First-principles data

formula	symmetry	system	theory	remark	result
FeRh₂Al₃(110)	P4/mmm	t_film = 8.3 Å	HSE06	-	calculated energy gap 0.00 eV
Ti5Ru6As	-	(001) film, about 13 Å thick (on the ordered crystal's own axes), with Mn for the outermost Ti	r2SCAN	-	work function Φ 4.44 eV
spinel MgIn₂Se₄	-	neutral Se interstitial (Seᵢ), relative to the pure elements, supercell of 28 atoms	r2SCAN	-	E_f 1.56 eV
MgCd3Te4	Amm2	Cu substituting for Cd (site 1 of 2), 1 in 12	r2SCAN	-	a 4.557 angstrom; b-axis length 9.198 angstrom; length of lattice vector c 13.04 angstrom; avg. dopant–NN distance (4 neighbors) 2.601 angstrom; ΔV_atom/V_atom -2.090 %
Mg₅ZnO₆	R32	-	r²SCAN0	-	calculated largest E_g near the Fermi energy 5.587 eV; calculated electronic gap between occupied and empty levels 5.587 eV
Ca₃Pt₇Cu₂	C2/m	-	PBEsol	-	DOS within ~0.4 eV of E_F 0.555 states/eV per atom
Sn2TiS4TeSe	Cm	-	r²SCAN+D3(BJ)	-	calculated energy gap 0.00 eV
SrCa₂MgAu₄(10-10)	R-3m	t_film = 7.2 Å	rMS-RPBEl	-	work function Φ 2.44 eV
Ba2Au3Sn4Ge	P-4m2	neutral Sn vacancy (site 2 of 3), 30-atom cell	HISS	-	DOS within ~0.4 eV of E_F 0.325 states/eV per atom
ScFeAl₅	P4/mmm	Os replacing Fe (OsFe), sublattice concentration 1/4	optB88-vdW	doubtful: it includes the strain energy of another functional's geometry	ΔE_sub -0.43 eV
Hf₂TiNbN₄(100)	I-4m2	t_film = 4.4 Å	HSE06	-	DOS within ~0.2 eV of E_F 0.339 states/eV per atom
Hf4NiGe	I422	(100) surface, 9.7 Å film	PBEsol	-	work function Φ 3.24 eV